We ran transition-state theory with Eckart tunneling on r2SCAN-D4//ωB97X-D3(BJ) on the vapor-phase conversion of Al(CH3)2Cl to Al(N(CH3)2)(CH3)Cl by protonolysis with HN(CH3)2 (byproduct CH4) (remark: the same calculation in ωB97M-V missed its lab check on rates) and found that its log₁₀[k∞(100 °C)/(cm³ molec⁻¹ s⁻¹)] is -13.8, its log₁₀[k∞(200 °C)/(cm³ molec⁻¹ s⁻¹)] is -14.0, its log₁₀[k∞(300 °C)/(cm³ molec⁻¹ s⁻¹)] is -14.1 and its log₁₀[k∞(400 °C)/(cm³ molec⁻¹ s⁻¹)] is -14.1.
When the gas-phase oxidative addition MoBr4 + CH4 → MoH(CH3)Br4 is calculated with transition-state theory with Eckart tunneling on r2SCAN-D4//ωB97X-D3(BJ) (remark: the same calculation in ωB97M-V missed its lab check on rates; needs a change of spin, so may be far slower; may be far slower at low pressure), the log₁₀ k∞ at 100 °C (singlet PES, k∞ in cm³ molec⁻¹ s⁻¹) is -40.8, the log₁₀ k∞ at 200 °C (singlet PES, k∞ in cm³ molec⁻¹ s⁻¹) is -34.8, the log₁₀ k∞ at 300 °C (singlet PES, k∞ in cm³ molec⁻¹ s⁻¹) is -30.9 and the log₁₀ k∞ at 400 °C (singlet PES, k∞ in cm³ molec⁻¹ s⁻¹) is -28.1.
We ran DD-r2SCAN on a defect pair of a P-on-C substitution and a Ti-on-Si substitution in 4H-SiC in No. 186 (charge-state-specific ground-state geometry) (remark: not checked against measurements) and found that its lowest of the three principal elastic dipole components, charge +1, Fermi level pinned to the VBM (positive = lattice dilation) is 7.1 eV, its elastic dipole tensor, middle principal component, q = +1, EF at VBM, positive if the defect expands the lattice is 30.1 eV and its maximum eigenvalue of the elastic dipole tensor Pij for q = +1 and EF = E_VBM (positive = expansive) is 30.1 eV.
We ran ωB97M-V//r2SCAN+rVV10 on the reaction O-H* + O-Ni(acac)* → (O)2Ni* + Hacac (later ligand exchange; following O-H* + Ni(acac)2 → O-Ni(acac)* + Hacac; the grafted Ni is bonded to one O, one OH and one Si of the surface) on amorphous SiO2 with 4.1 OH per nm² (1.45 nm² cell) (remark: r2SCAN+rVV10 missed its lab check on barriers; a second program differs on some of this step's energies; a spin crossing wasn't calculated; a structure isn't fully relaxed; one patch of a glass that a learned potential made) and found that its reaction barrier is 0.99 eV and its reverse reaction barrier relative to the adsorbed product state is 0.13 eV.
When Si dangling bond back-bonded to two N and one O near the Si2N2O/Si(001) interface (3.4 Å into the amorphous Si2N2O from interface 2, total charge 0, reaction: Si• + H2 → Si-H + H) is calculated with r2SCAN+rVV10 (remark: one path at one site in one model; not checked against measurements), the reaction energy from isolated reactants to isolated products is 0.96 eV.
We ran r2SCAN+rVV10 with HSE06 band edges on a H-on-As substitution in ordered AlSb0.5As0.5 in No. 115 (atomically ordered alloy, growth limit most favourable to defect formation, hydrogen and arsenic chemical potentials of -0.71 and -1.22 eV, respectively, measured from the elements) (remark: the defect may not keep this charge in a larger cell; an unsure finite-size correction; not checked against measurements) and found that its ΔEf(q = -3) with the Fermi energy at the VBM is 7.77 eV.
When a short-circuited metal-insulator-metal stack (metal: Mo(110), insulator: wurtzite Al0.67Sc0.33N(0001)) (8 cation planes thick, ordered alloy with zigzag chains of the rarer cation, bcc Mo strained to fit the film, abrupt single-domain model, with Ta in place of the metal of the electrode's first plane at its top interface, polarized toward the top interface, planes counted from the interface that the polarization points away from) is calculated with r2SCAN+rVV10 (remark: not checked against measurements), the mean net Bader charge on the cations of cation layer 1 is 2.18 e, the mean net Bader charge on the cations of cation layer 2 is 2.23 e, the mean net Bader charge on the cations of cation layer 3 is 2.23 e, the mean net Bader charge on the cations of cation layer 4 is 2.23 e, the mean net Bader charge on the cations of cation layer 5 is 2.23 e and the mean net Bader charge on the cations of cation layer 6 is 2.22 e.
When the reaction Ru(cymene)(chd)* + O* → Ru(chd)* + cyclo[C(CH(CH3)2)CHCHC(CH3)(O)CHCH]* on Ru(10-11) (chd: 1,3-cyclohexadiene, cymene: p-cymene) is calculated with harmonic transition-state theory on rev-vdW-DF2 (remark: this method missed its lab check on barriers; the path may rise further; only an estimate, as no saddle converged), the base-10 logarithm of the per-site forward rate constant in s⁻¹ at 200 °C and unit coverages is -5.0, the base-10 logarithm of the per-site forward rate constant in s⁻¹ at 300 °C and unit coverages is -1.8 and the base-10 logarithm of the per-site forward rate constant in s⁻¹ at 400 °C and unit coverages is 0.4.